Simulation summary

## hexagonal La(0001)/trigonal MgO₂H₂(0001)
r²SCAN+rVV10 with HSE06 band edges results
remark: this method failed a lab check: a barrier's change between two metals on one substrate
n-type barrier height: 1.34 eV
p-type barrier height: 5.20 eV

## film of cubic CuCl(110) on cubic GaP(110)
r²SCAN+rVV10 with HSE06 band edges results
remark: not checked against measurements
barrier height for holes going from CuCl to GaP: -0.22 eV
barrier height for electrons going from GaP to CuCl: -0.06 eV

## cubic CoAl(110)/rhombohedral Bi₂Se₃(0001)
r²SCAN+rVV10 results
remark: this method failed a lab check: work of separation
interfacial work of separation: 1.22 J m-2

## film of tetragonal AgAlSe₂(103) on tetragonal AgGaS₂(103), coincidence cell 2
r²SCAN+rVV10 with dielectric-dependent hybrid r²SCAN band edges results
remark: not checked against measurements
barrier height for holes going from AgAlSe₂ to AgGaS₂: 0.17 eV
barrier height for electrons going from AgGaS₂ to AgAlSe₂: 0.29 eV

## Hf₂Si/Si(001) Schottky junction, with segregated Sc
r2SCAN results
γ_int: 0.73 J m-2

## Pb/AlAs(001) Schottky junction
r2SCAN results
γ_int: 0.69 J m-2

## Zn(0001)–V-terminated 211 MAX-structured V₂AlC(0001) interface
r²SCAN+rVV10 results
interfacial work of separation: 3.30 J m-2
work of adhesion (capped at twice the metal surface energy): 1.15 J m-2
Young–Dupré contact angle: 0 deg
separation between the metal and substrate slabs: 2.14 angstrom

## L12 NbIr₃(100)/tetragonal AlInAs₂(001) [zincblende (100)]
r²SCAN+rVV10 results
remark: this method failed a lab check: work of separation
interfacial work of separation: 2.52 J m-2

## crystalline AlRu gate electrode on ZrO₂, with 7 O/nm² at the interface
r2SCAN results
remark: a learned potential made the glass
metal work function after separation from the dielectric: 5.037 eV
rigid work of separation: 3.296 J m-2

## VH2 on c-BN(001)
r²SCAN with HSE06 band edges results
remark: this method failed its lab check
n-type barrier height: 2.28 eV
p-type barrier height: 3.50 eV

## monoclinic CuAl(001)/tetragonal Cu₂S(101)
r²SCAN+rVV10 results
minimum atom–atom distance between film and substrate: 2.29 angstrom
dipole-induced potential shift at the interface: -0.34 eV

## tetragonal MoO₂(100)/monoclinic TaON(100)
r²SCAN+rVV10 results
remark: this method failed a lab check: work of separation
interfacial work of separation: 3.07 J m-2